First-principles data

Within r²SCAN, Cd3PbSe4 (Pm-3m) (remark: doubtful: the cell and its end members may not have kept one structure) is found to have a mixing energy relative to PbSe and CdSe in the Fm-3m structure of 47.07 meV atom⁻¹.